First-principles data

Task: estimate the DFT (r2SCAN) result for the (111) surface of KBiF4 [Pnma].
Answer: γ$_{surf}$ 0.4 J/m²